Q: What does HSE06 + one-dimensional multiphonon theory give for Tc on Hf's site in monoclinic HfO2 (P21/c) (net spin 0 μB at charge +3 and 1 μB at charge +2) (remark: the host also self-traps holes; the repulsion is overstated; depends on where the coupling is taken; such values missed their lab check badly, and real capture can be far faster)?
A: The direct multiphonon capture cross-section at 300 K (hole capture at charge +2) is 1e-23 cm², the direct multiphonon capture cross-section at 450 K (hole capture at charge +2) is 6.8e-23 cm², the direct multiphonon capture coefficient at 300 K (hole capture at charge +2) is 6.7e-17 cm³/s and the activation energy of the capture cross-section near 300 K (hole capture at charge +2) is 0.13 eV.

Task: estimate the HSE06 + one-dimensional multiphonon theory result for Tc on Ga's site in InGaZnO4 (P2/m) (with its cations ordered, net spin 2 μB at charge +2 and 3 μB at charge +1) (remark: such values missed their lab check badly, and real capture can be far faster).
Answer: direct multiphonon capture cross-section at 300 K (hole capture at charge +1) 8.8e-21 cm², direct multiphonon capture cross-section at 150 K (hole capture at charge +1) 2.9e-22 cm², direct multiphonon capture cross-section at 450 K (hole capture at charge +1) 5.6e-20 cm², direct multiphonon capture coefficient at 300 K (hole capture at charge +1) 7.2e-14 cm³/s and activation energy of the capture cross-section near 300 K (hole capture at charge +1) 0.12 eV

Task: estimate the HSE06 + one-dimensional multiphonon theory result for Ru<sub>Al</sub> in wurtzite aluminum nitride (μ<sub>tot</sub>(q = +2) = 1 μB, μ<sub>tot</sub>(q = +1) = 0 μB) (remark: from an extrapolated curve; other routes probably dominate; such values missed their lab check badly, and real capture can be far faster).
Answer: direct multiphonon capture cross-section at 300 K (hole capture at charge +1) 3.2e-22 cm², direct multiphonon capture cross-section at 150 K (hole capture at charge +1) 4e-23 cm², direct multiphonon capture cross-section at 450 K (hole capture at charge +1) 8.6e-22 cm², direct multiphonon capture coefficient at 300 K (hole capture at charge +1) 3e-15 cm³/s and activation energy of the capture cross-section near 300 K (hole capture at charge +1) 0.07 eV

Task: estimate the HISS + one-dimensional multiphonon theory with HSE06 coupling result for interstitial H in zinc-blende SiGe (F-43m) (an ordered alloy, net spin 0 μB at charge +1 and 1 μB at charge 0, in a metastable form at charge 0) (remark: one charge is never the lowest (negative U); from an extrapolated curve; other routes probably dominate; such values missed their lab check badly, and real capture can be far faster).
Answer: direct multiphonon capture cross-section at 300 K (electron capture at charge +1) 1.9e-15 cm²

Task: estimate the HSE06 + one-dimensional multiphonon theory result for Li on Ga's site next to a vacancy of N in wurtzite GaN (P63mc) (net spin 1 μB at charge 0 and 0 μB at charge -1, in a metastable form at charge -1) (remark: one charge is never the lowest (negative U); such values missed their lab check badly, and real capture can be far faster).
Answer: direct multiphonon capture cross-section at 300 K (electron capture at charge 0) 1.6e-16 cm², direct multiphonon capture cross-section at 150 K (electron capture at charge 0) 2.5e-17 cm², direct multiphonon capture cross-section at 450 K (electron capture at charge 0) 5.9e-16 cm², direct multiphonon capture coefficient at 300 K (electron capture at charge 0) 4.2e-09 cm³/s and activation energy of the capture cross-section near 300 K (electron capture at charge 0) 0.08 eV

Task: estimate the r2SCAN + one-dimensional multiphonon theory with HSE06 coupling result for Vac<sub>O</sub> in beta-gallium(III) oxide (C2/m, #12) (3-coordinate O site, mean O–Ga bond length 1.91 Å, spin-only moments 0 μB (charge +2) and 1 μB (charge +1), charge +2 in a higher-lying local minimum) (remark: one charge is never the lowest (negative U); one vibration describes it poorly; the host also self-traps holes; the repulsion is overstated; such values missed their lab check badly, and real capture can be far faster).
Answer: direct multiphonon capture cross-section at 300 K (hole capture at charge +1) 1.3e-22 cm²

Task: estimate the HISS + one-dimensional multiphonon theory with HSE06 coupling result for a vacancy of Si next to interstitial Li in diamond cubic Si (Fd-3m) (net spin 3 μB at charge 0 and 2 μB at charge -1) (remark: the spin is unsure; from an extrapolated curve; other routes probably dominate; such values missed their lab check badly, and real capture can be far faster).
Answer: direct multiphonon capture cross-section at 300 K (hole capture at charge -1) 1.8e-23 cm²

Q: What does r2SCAN + one-dimensional multiphonon theory with HSE06 coupling give for Te<sub>O</sub> in alpha-quartz silica (P3<sub>2</sub>21, #154) (μ<sub>tot</sub>(q = +1) = 1 μB, μ<sub>tot</sub>(q = 0) = 0 μB) (remark: other routes probably dominate; such values missed their lab check badly, and real capture can be far faster)?
A: The direct multiphonon capture cross-section at 300 K (hole capture at charge 0) is 4.2e-19 cm².